{"compound": "Ca2OsO4", "space_group": "Cmce", "method": "rSCAN", "mean density of states in a window of roughly ±0.4 eV centred on E_F [states/eV per atom]": 0.242, "spin polarization near the Fermi level [%]": -54.09, "maximum local spin moment [μ_B]": 1.511}